With r2SCAN meta-GGA, we obtain for the (111) surface of NbCd3 (Pm-3m) (9.8 Å film) a surface energy γ of 1.41 J/m².

With PET-OMat-S (machine-learned potential), we obtain for α-elemental iron (001) (12.7-Å-thick slab) a surface energy γ of 2.67 J/m². In experiments on Fe (Im-3m), the mean surface energy is 1.95 J/m² (in ultra high vacuum or helium).